formula & theory & remark & result \\
\hline
Pbam Y4C5(110) on Fd-3m Lu2Ti2O7(100) & r²SCAN+rVV10 with HSE06 band edges & this method failed a lab check: a barrier's change between two metals on one substrate & electron barrier 0.505 eV; hole barrier 3.77 eV \\
zinc-blende AlSb(110) with a Td-WTe₂(001) overlayer & r²SCAN+rVV10 with HSE06 band edges & this method failed a lab check: a barrier's change between two metals on one substrate & electron barrier 1.20 eV; hole barrier 0.353 eV \\
P63/mmc Tl(10-11) on Immm Rb2PtS2(011) & r²SCAN+rVV10 with HSE06 band edges & this method failed a lab check: a barrier's change between two metals on one substrate & electron barrier 1.10 eV; hole barrier 1.31 eV \\
monoclinic HfZrO₄(001) [ferroelectric hafnia (100)] with a tetragonal Fe₂B(001) overlayer & r²SCAN+rVV10 with HSE06 band edges & this method failed a lab check: a barrier's change between two metals on one substrate & electron barrier 1.97 eV; hole barrier 3.75 eV \\
P63/mmc Dy(0001) on Pnma GeSe(100) & r²SCAN+rVV10 with HSE06 band edges & this method failed a lab check: a barrier's change between two metals on one substrate; 4f levels left out & electron barrier 0.0165 eV; hole barrier 1.32 eV \\
Im-3m Na(110) on C2/c Ta2O5(111) & r²SCAN+rVV10 with HSE06 band edges & this method failed a lab check: a barrier's change between two metals on one substrate & electron barrier 0.323 eV; hole barrier 4.36 eV \\
orthorhombic Ta₃N₅(110) with a B2 HoMg(100) overlayer & r²SCAN+rVV10 with HSE06 band edges & this method failed a lab check: a barrier's change between two metals on one substrate; 4f levels left out & electron barrier 0.0702 eV; hole barrier 2.16 eV \\
rhombohedral InGaZnO₄(11-20) with an orthorhombic ScSi(111) overlayer & r²SCAN+rVV10 with HSE06 band edges & this method failed a lab check: a barrier's change between two metals on one substrate & electron barrier -0.211 eV; hole barrier 3.20 eV \\
orthorhombic CaTiO₃(010) with a tetragonal TiAl₃(001) overlayer & r²SCAN+rVV10 with HSE06 band edges & this method failed a lab check: a barrier's change between two metals on one substrate & electron barrier 0.269 eV; hole barrier 3.66 eV \\
tetragonal LaCuOS(102) with a hexagonal TaSi₂(10-10) overlayer & r²SCAN+rVV10 with HSE06 band edges & this method failed a lab check: a barrier's change between two metals on one substrate & electron barrier 1.86 eV; hole barrier 0.996 eV \\
Pd2Ge on SiGe(110) & r²SCAN with HSE06 band edges & - & electron barrier 0.772 eV; hole barrier 0.262 eV \\
orthorhombic LaAsTe(101) with a rhombohedral Bi(01-15) overlayer & r²SCAN+rVV10 with HSE06 band edges & this method failed a lab check: a barrier's change between two metals on one substrate & electron barrier 0.200 eV; hole barrier 0.255 eV \\
1L GaSe supported on Au(111) & r²SCAN+rVV10 with HSE06 band edges & this method failed a lab check: a barrier's change between two contacts, against spectra & electron barrier 1.08 eV; hole barrier 1.91 eV \\
tetragonal GeO₂(100) with a MAX-phase Ti₂AlN(0001) overlayer, coincidence cell 3 & r²SCAN+rVV10 with HSE06 band edges & this method failed a lab check: a barrier's change between two metals on one substrate & electron barrier -0.208 eV; hole barrier 3.96 eV \\
orthorhombic SrCO₃(001) with a fcc Au(111) overlayer & r²SCAN+rVV10 with HSE06 band edges & this method failed a lab check: a barrier's change between two metals on one substrate & electron barrier 4.63 eV; hole barrier 1.77 eV \\
tetragonal Cu₂ZnGeS₄(103) with a B2 ErMg(110) overlayer, coincidence cell 3 & r²SCAN+rVV10 with HSE06 band edges & this method failed a lab check: a barrier's change between two metals on one substrate; 4f levels left out & electron barrier 0.741 eV; hole barrier 0.920 eV \\
Ag(111) in contact with rutile-structured MgF₂(101) & r²SCAN+rVV10 with HSE06 band edges & - & electron barrier 3.08 eV \\
NbSi₂/InGaAs₂(110) metal-semiconductor junction & r²SCAN with HSE06 band edges & this method failed a lab check: a barrier's change between two contacts on one III–V crystal; this method failed a lab check: a barrier's change between two nitrides or other such compounds on Si or Ge & electron barrier -0.0309 eV; hole barrier 0.550 eV \\
monoclinic Ba₃P₁₄(10-1) with a fcc Au(110) overlayer, coincidence cell 3 & r²SCAN+rVV10 with HSE06 band edges & this method failed a lab check: a barrier's change between two metals on one substrate & electron barrier 1.18 eV; hole barrier 1.26 eV \\
trigonal La₂O₂Se(01-11) with a trigonal PtSe₂(0001) overlayer & r²SCAN+rVV10 with HSE06 band edges & this method failed a lab check: a barrier's change between two metals on one substrate & electron barrier 2.54 eV; hole barrier 0.720 eV \\
P21/m Ta2Se3(10-1) on Amm2 BaTiO3(010) & r²SCAN+rVV10 with HSE06 band edges & this method failed a lab check: a barrier's change between two metals on one substrate & electron barrier 0.195 eV; hole barrier 3.32 eV \\
δ-ZnCl₂(100) with a tetragonal CuAl₂(101) overlayer, coincidence cell 2 & r²SCAN+rVV10 with HSE06 band edges & this method failed a lab check: a barrier's change between two metals on one substrate & electron barrier 2.13 eV; hole barrier 3.44 eV \\
Fm-3m Pt(110) on I41/amd Mg2NF(101), fit 3 & r²SCAN+rVV10 with HSE06 band edges & this method failed a lab check: a barrier's change between two metals on one substrate & electron barrier 2.33 eV; hole barrier 1.35 eV \\
ferroelectric orthorhombic HfO₂(210) with a delafossite PtCoO₂(0001) overlayer & r²SCAN+rVV10 with HSE06 band edges & this method failed a lab check: a barrier's change between two metals on one substrate & electron barrier 2.53 eV; hole barrier 3.51 eV \\
orthorhombic GeAsSe(001) with a fcc Pd(100) overlayer & r²SCAN+rVV10 with HSE06 band edges & this method failed a lab check: a barrier's change between two metals on one substrate & electron barrier 1.11 eV; hole barrier 1.17 eV \\
tetragonal AgGaS₂(101) with a cubic TiN(100) overlayer & r²SCAN+rVV10 with HSE06 band edges & this method failed a lab check: a barrier's change between two metals on one substrate & electron barrier 0.478 eV; hole barrier 1.79 eV \\
Ga/GaP(110) metal-semiconductor junction & r²SCAN with HSE06 band edges & this method failed a lab check: a barrier's change between two contacts on one III–V crystal; this method failed a lab check: a barrier's change between two nitrides or other such compounds on Si or Ge & electron barrier 1.44 eV; hole barrier 0.797 eV \\
monolayer MoTe2 on Al(110) & r²SCAN+rVV10 with HSE06 band edges & this method failed a lab check: a barrier's change between two contacts, against spectra & electron barrier 0.433 eV; hole barrier 0.943 eV \\
Im-3m K(100) on Fm-3m LiBr(100) & r²SCAN+rVV10 with HSE06 band edges & this method failed a lab check: a barrier's change between two metals on one substrate & electron barrier 0.823 eV; hole barrier 5.31 eV \\
orthorhombic Ta₃I₇(001) with a rhombohedral LiPb(10-11) overlayer & r²SCAN+rVV10 with HSE06 band edges & this method failed a lab check: a barrier's change between two metals on one substrate & electron barrier 0.381 eV; hole barrier 0.861 eV \\
K on CdTe(001) & r²SCAN with HSE06 band edges & this method failed a lab check: a barrier's change between two contacts on one III–V crystal; this method failed a lab check: a barrier's change between two nitrides or other such compounds on Si or Ge & electron barrier 0.602 eV; hole barrier 0.641 eV \\
P63/mmc Pr(0001) on Pnnm CaBr2(010) & r²SCAN+rVV10 with HSE06 band edges & this method failed a lab check: a barrier's change between two metals on one substrate; 4f levels left out & electron barrier 1.72 eV; hole barrier 4.17 eV \\